Computed values

Si5CGe4 (space group Imm2), (100) surface, 3.7 Å film; DFT-PBE; ionization potential: 4.92 eV